Calculated properties

[r2SCAN meta-GGA] InMn3Pt12 (#123): largest atom-resolved magnetic moment = 4.06 μ_B, magnetization = 0.66 T, magnitude of the spin polarization at the Fermi level = 20 %, energy change from FM to the most stable non-FM ordering = 9 meV per magnetic atom
[HSE06 hybrid DFT] Fe4MnO8Zn (#216): largest atom-resolved magnetic moment = 4.04 μ_B, magnetization = 1.15 T, energy change from FM to the most stable non-FM ordering = -107 meV per magnetic atom [lab value: Mn0.5Zn0.5Fe2O4 (alloy, Fd-3m): saturation magnetisation 0.25 T (ceramic)]